Simulation summary

At the r2SCAN level, Ta2CoAl3 (R-3m) (P = 10 GPa) shows a relative volume change of -4.734 %.

At the HISS level, FeIr2Rh2 (Cm) (remark: not the ground state) shows a calculated bandgap of 0.00 eV.

According to MS-PBEl, Mg4IrCuSn2 (P-6m2) has a density of states N(E) averaged over approximately EF ± 0.2 eV of 0.278 states/eV per atom.

According to r2SCAN, Rb2KTlCl4 (P2/m) has a calculated bandgap of 4.51 eV.

At the r²SCAN+D3(BJ)-ATM level, Li2In2Se3Te (C2) shows a calculated minimum direct band gap of 1.985 eV.

According to PBEsol, Ca2SnGeAs4 (I-4) (remark: doubtful) has an orientationally averaged electronic relative permittivity εr,∞ of 12.61 and a directionally averaged long-wavelength refractive index of 3.551.

According to LDA, CaCu2SiS4 (I-42m) has a B0 of 70 GPa.

At the HSE06 level, ScZn2SbS6 (R3) shows a calculated bandgap of 1.36 eV.

At the PET-OMat-S (machine-learned potential) level, Cd2Hg2ZnSe5 (R3m) (ε_biax = -1.2% in the (10-10) plane) shows a lowest ω_opt(Γ) (< 0 if imaginary) of 19.31 cm-1.

According to r2SCAN, TiPt4Al (Cmmm) has a lowest ω_opt(Γ) (< 0 if imaginary) of 61.69 cm-1.

At the SevenNet-0 (machine-learned potential) level, GeHfO4 (Cmmm) (remark: without LO-TO splitting) shows a highest-frequency Γ mode without LO–TO splitting of 767 cm-1.

At the PBEsol level, Ca2La4Pd5Pt (I4/mmm) shows a mean atomic volume of 22.9 Å^3/atom.